{"formula": "CH2N(ads) → CH2(ads) + N(ads) on the Ru(10-15) surface", "xc": "harmonic transition-state theory on optB88-vdW//rev-vdW-DF2", "remark": "the same calculation in rev-vdW-DF2 missed its lab check on barriers", "log10 k_fwd (s⁻¹) at 200 °C": 4.3, "log10 k_fwd (s⁻¹) at 300 °C": 5.9, "log10 k_fwd (s⁻¹) at 400 °C": 7.0, "log10 of the backward rate constant in site⁻¹ s⁻¹ at 300 °C and unit coverages": 2.5}
{"formula": "CH2CCH + O → CHCCH + OH reaction with all species adsorbed on Mo(110)", "xc": "harmonic transition-state theory on rev-vdW-DF2", "remark": "this method missed its lab check on barriers", "log₁₀(k_1/s⁻¹), forward step, per site with θ = 1 for each adsorbed reactant, T = 200 °C": -1.8, "log₁₀(k_1/s⁻¹), forward step, per site with θ = 1 for each adsorbed reactant, T = 300 °C": 0.8, "log₁₀(k_1/s⁻¹), forward step, per site with θ = 1 for each adsorbed reactant, T = 400 °C": 2.6, "log10 of the backward rate constant in site⁻¹ s⁻¹ at 300 °C and unit coverages": 7.5}
{"formula": "Rh(CH3)(PF3)2 + H → Rh(PF3)2 + CH4 reaction with all species adsorbed on Rh(211)", "xc": "harmonic transition-state theory on RPBE//rev-vdW-DF2", "remark": "the barrier may be far too high, as the path may not begin at the reactant's lowest pose", "log₁₀(k_1/s⁻¹), forward step, per site with θ = 1 for each adsorbed reactant, T = 200 °C": 3.0, "log₁₀(k_1/s⁻¹), forward step, per site with θ = 1 for each adsorbed reactant, T = 300 °C": 4.8, "log₁₀(k_1/s⁻¹), forward step, per site with θ = 1 for each adsorbed reactant, T = 400 °C": 6.1, "log10 of the backward rate constant in site⁻¹ s⁻¹ at 300 °C and unit coverages": -4.1}